Formula & System & Theory & Remark & Initial-state O 1s binding-energy shift (relative to its element's mean in the defect-free film) [eV] & Initial-state O 1s binding-energy shift (relative to the same atom without the defect) [eV] \\
\hline
a-InGaZnO4 obtained at a quenching rate of 270 K ps⁻¹ & O atom (bonded to 2 In and 1 Ga; 3.69 Å from the defect) at interstitial H (charge -1; as a hydroxyl; nearest metals Zn at 2.4 Å, Ga at 2.4 Å, Ga at 2.8 Å, Ga at 3.4 Å and Ga at 3.6 Å) & r²SCAN & not checked against measurements; a learned potential made the glass; metals trap two of the electrons, and in HSE06 such forms are almost never as stable as charge +1; includes a lasting rearrangement of the glass; without the cell's charged background, about 0.2 eV higher per unit of positive charge; with the core hole its sign may differ & -0.48 & -0.07 \\